transition state for gas-phase oxidative addition of SiH₄ to Pt(CH₂CHCH₂)₂ to give PtH(CH₂CHCH₂)₂(SiH₃), singlet path
functional: ωB97X-D3(BJ)
modulus of the imaginary frequency ω‡: 93 cm-1
total Hirshfeld charge of the reactant 1 fragment: 0.05 e

TS of the ligand exchange AlH(CH₃)₂(g) + SiH(CH₃)₃(g) → AlH₂(CH₃)(g) + Si(CH₃)₄(g), singlet path
functional: ωB97X-D3(BJ)
modulus of the imaginary frequency ω‡: 270 cm-1
d(Al–Si) of the additional bond between the reactants: 2.68 Å
order of the additional aluminum-silicon bond between the two reacting species from Mayer analysis: 0.28
total Hirshfeld charge of the reactant 1 fragment: -0.08 e

gas-phase silylation TS for Pt(CH₃)₂(CO)₂ + Si₂H₆ → Pt(SiH₃)(CH₃)(CO)₂ + SiH₃CH₃, singlet path, step 1 of 2
functional: ωB97X-D3(BJ)
modulus of the imaginary frequency ω‡: 216 cm-1
d(Pt–Si) of the additional bond between the reactants: 2.71 Å
order of the additional platinum-silicon bond between the two reacting species from Mayer analysis: 0.24
total Hirshfeld charge of the reactant 1 fragment: 0.14 e

the transition state of the gas-phase protolysis Hf(N(CH3)2)3Cp + N2H4 → Hf(N(CH3)2)3(NH2NH) + CpH, singlet path
functional: ωB97X-D3(BJ)
modulus of the imaginary frequency ω‡: 1099 cm-1
total Hirshfeld charge of the reactant 1 fragment: -0.12 e

TS of the ligand exchange SiH₂I₂(g) + SiCl(CH₃)₃(g) → SiH₂ClI(g) + SiI(CH₃)₃(g), singlet path
functional: ωB97X-D3(BJ)
modulus of the imaginary frequency ω‡: 127 cm-1
total Hirshfeld charge of the reactant 1 fragment: -0.24 e

transition state of the gas-phase ligand exchange Rh(C2H4)2(acac) + SiH3N(CH3)2 → Rh(N(CH3)2)(C2H4)2 + SiH3OC(CH3)(CHC(CH3)(O)), singlet path, step 1 of 2; acac: acetylacetonate
functional: ωB97X-D3(BJ)
modulus of the imaginary frequency ω‡: 112 cm-1
total Hirshfeld charge of the reactant 1 fragment: 0.14 e

transition state of the gas-phase addition W((CH3)3CN)2(N(CH3)2)2 + NH3 → W((CH3)3CNH)((CH3)3CN)(N(CH3)2)2(NH2), singlet path
functional: ωB97X-D3(BJ)
modulus of the imaginary frequency ω‡: 1515 cm-1
total Hirshfeld charge of the reactant 1 fragment: 0.07 e